InGaP2 (space group Cm), +1.5% uniaxial deformation along [100], cell otherwise fixed by DFT (PBE) => direction-averaged hole mass m_h (harmonic mean) 0.164 m0, energy relative to the unstrained structure 1.912 meV per atom, uniaxial stress (+ tensile, − compressive) 1.798 GPa
SnSrTi2O6 (space group P4mm) by PW91 (remark: doubtful) => direction-averaged hole mass m_h (harmonic mean) 0.743 m0
Mg4GeSiO8 (space group P3m1), uniaxial strain ε = +1.6% along [0001] by r2SCAN meta-GGA => direction-averaged hole mass m_h (harmonic mean) 4.156 m0, energy relative to the unstrained structure 2.596 meV per atom, uniaxial stress (+ tensile, − compressive) 5.148 GPa
Si3As3N (space group P6_3/m) by DFT (PBEsol) (remark: doubtful: the gap is so narrow that the bands may be inverted) => direction-averaged hole mass m_h (harmonic mean) 0.282 m0
Ta2O5 (space group Cm), +2.25% shear, axes [001] and [010] by LAK => direction-averaged hole mass m_h (harmonic mean) 2.326 m0
PbO, ultrathin sheet, ε_biax = +0.5% in plane by DFT (PBEsol) => direction-averaged hole mass m_h (harmonic mean) 1.415 m0, energy relative to the unstrained structure 0.081 meV per atom, mean normal membrane stress (tension positive) 0.274 N/m
GaAlO3 (space group Cm) by DFT (PBEsol) => direction-averaged hole mass m_h (harmonic mean) 3.735 m0
B6N5P (space group R32), at 2 GPa by rev-vdW-DF2 => direction-averaged hole mass m_h (harmonic mean) 0.453 m0